First-principles data

single NO molecule on a free-standing nanoporous h-BN monolayer (one N and its three nearest neighbours removed, 6 pore-edge atoms substituted by O), in its physisorption well on the way in by r2SCAN+rVV10 => shortest distance from the molecule's N to the sheet's B 3.38 Å, shortest distance from the molecule's O to the sheet's B 3.37 Å, N-O bond length in the molecule 1.158 Å, largest displacement of an atom of the sheet 0.07 Å, net spin moment 1 μB